Calculations on the band of the bend of SiH bonded to Si (mixed with the bend of SiH bonded to three Si; one mode per cell) at the reacting site after the step SiH2CH3* → SiH* + CH4(g) (at two bonded surface atoms (Si-SiH2CH3 and Si-H)) on Si(110) covered with hydrogen except at the reacting site (supercell cross-section 1.3 nm²) with r²SCAN+rVV10 (remark: the product may have lower forms) yield a harmonic wavenumber of 624 cm^-1 and a harmonic frequency with H replaced by D of 457 cm^-1.